clean Cu(100) single-crystal surface, ordered monolayer of the carboxylic acid C19H38O2 (R-COOH → RCOO* + ½ H2, R = octadecyl), 4.51 molecules per square nanometre, with 2 in the computational cell / optB88-vdW on rev-vdW-DF2 geometries (remark: this kind of calculation missed its lab check; such changes were mostly too negative; noisy by about 0.05 eV) / change in work function on coating: -0.75 eV